When substitutional Zr on the Hf site in monoclinic HfO2 (charge -1, spin 1/2, about C1 symmetry, nucleus: Hf with 7 O at 2.03 to 2.24 Å, 3.34 Å from the atom with the most spin) is calculated with HSE06 (remark: hardly checked against measurements for such a metal; the orbital term is left out, and may be large; the isotropic part lacks core polarization), the principal ¹⁷⁷Hf hyperfine value (smallest in size) is -5.50 MHz, the principal ¹⁷⁷Hf hyperfine value (middle in size) is -8.89 MHz and the principal ¹⁷⁷Hf hyperfine value (largest in size) is -10.1 MHz.